| Compound | Space group | Case | Method | Remark | Result | expt. |
|---|---|---|---|---|---|---|
| bismuth orthoniobate(010) surface | P2/c, no. 13 | thickness t = 11.5 Å | HSE06@PBE | - | EA 3.75 eV | - |
| In3PAs2 | Imm2, no. 44 | substitutional Ge impurity at the In site (Ge_In) (next to 2 As and 2 P), 16.7% Ge-doped | r2SCAN | - | a-axis lattice constant 4.291 Å; b-axis lattice constant 12.74 Å; unit cell dimension c 5.954 Å; mean dopant-site bond length (CN = 4) 2.490 Å; ΔV/V (per-atom volumes) -1.448 % | - |
| ordered AlP0.5As0.5 | P3m1, no. 156 | substitutional Sn impurity at the Al site (Sn_Al) (next to 3 As and 1 P), substituted fraction x = 1/18 | vdW-DF-C09 | doubtful: it includes the strain energy of another functional's geometry | ΔE_sub 1.94 eV | - |
| AuSn2 | Pbca | neutral Sn-on-Au antisite, 24-atom cell | PBEsol | - | mean radial displacement of the defect's first coordination shell (positive outward) 0.147 Å; largest atomic shift in the host crystal 0.375 Å | - |
| AlScGaN3 (aluminum scandium gallium nitride) | I4mm, no. 107 | (110) facet, thickness t = 6.5 Å | PBEsol | - | nearest-neighbor distance averaged over all atoms 2.030 Å; film thickness (nucleus to nucleus) 4.434 Å; separation of the closest pair of atoms 1.961 Å | - |
| carbon | Fd-3m, no. 227 | - | PBEsol | - | a-axis lattice constant 3.557 Å | a = 3.567 Å (diamond, 298 K, natural specimen, X-ray diffraction) |
| ordered CaSn0.5Ge0.5(010) surface | Amm2, no. 38 | thickness t = 7.1 Å | PBE | - | nearest-neighbor distance averaged over all atoms 2.906 Å; film thickness (nucleus to nucleus) 5.125 Å; separation of the closest pair of atoms 2.703 Å | - |
| Hf3InN4 (hafnium indium nitride) | Pm-3m, no. 221 | - | LDA | - | DOS within ~0.4 eV of E_F 0.291 states/eV per atom | - |
| Pt2SnS2Se4 | C2, no. 5 | free-standing 2D crystal, 2 monolayers | HSE06@PBE | - | calculated minimum direct energy gap 1.970 eV | - |
| NiCoGeSi | Pmn2_1, no. 31 | neutral Si-on-Ge antisite defect (Si_Ge), 32-atom supercell, referenced to the pure elements | PBE | doubtful: it includes the strain energy of another functional's geometry | energy of formation -0.69 eV | - |
| ordered GaAs0.4Sb0.6(11-20) surface | R3m, no. 160 | thickness t = 4.2 Å | PBE | - | calculated energy band gap 1.15 eV | - |
| boron monoarsenide | P-6m2, no. 187 | - | PBE | - | calculated energy band gap 0.52 eV | BAs (cubic, F-43m): band gap 1.81 eV |